DFT results

crystal & symmetry & case & method & remark & vertical optical emission energy, conduction band to defect, charge +2 before capture [eV] & vertical excitation energy from the VBM to the defect level, initial charge state +2 [eV] \\
\hline
tetragonal STO & I4/mcm & rhodium on the titanium site, total magnetic moment 3 μB for q = +2 and 2 μB for q = +1 & HSE06 & depends on the cell's size; may include a distortion of the host itself; such energies were too low in their lab check & 2.02 & 1.34 \\